First-principles data

Crystal & Space group & Theory & Remark & Relative energy E_rel (reference: Pmma structure) [meV/atom] \\
\hline
SiSn & Fm-3m & DFT-PBE & doubtful: it includes the strain energy of another functional's geometry & -72.62 \\